Calculated properties

According to DFT (r2SCAN), NaAgCuF6 in P42nm, tetragonal has a separation of the two highest valence bands in the VBM spin channel of 0.26 eV.